Computed values

* Ag2Sc2TeSe3 (Fmm2), on the lattice of Ag2In2TeSe3: r2SCAN arithmetic mean of the Voigt and Reuss shear moduli 8.34 GPa, Young's modulus (Voigt–Reuss–Hill average) 23.56 GPa, Poisson's ratio (Voigt–Reuss–Hill average) 0.413, polycrystalline longitudinal elastic wave velocity vl 3.452 km/s, polycrystalline shear wave velocity 1.328 km/s
* Cu3Ag2 (#166): EAM (force field) arithmetic mean of the Voigt and Reuss shear moduli 30.98 GPa, Young's modulus (Voigt–Reuss–Hill average) 85.15 GPa, elastic constant C11 157.5 GPa, elastic constant C12 85.65 GPa, elastic constant C13 83.72 GPa, elastic constant C33 198.9 GPa